r²SCAN with semicore states run on amorphous multicomponent oxide with In, Ga and Zn cations in a mole ratio of 3:1:2, In atom (bonded to 5 O at 2.07 to 2.28 Å), quenched sample no. 3, free of defects (remark: such values missed their lab check, which had only other elements; a learned potential made the glass) finished: ¹¹⁵In NQCC (C_Q) = -170 MHz
ωB97M-V/SMD//B3LYP-D4 with 12 explicit outer waters and a learned potential's vibrations run on aqueous conversion of [NbO2(OH)3]²⁻ (trigonal bipyramidal, singlet) to [NbO(OH)5]²⁻ (octahedral, singlet), equation balanced using liquid H2O (remark: not checked against measurements; unsure by about 10 kJ/mol) finished: ΔG⦵ at 25 °C = 22.0 kJ/mol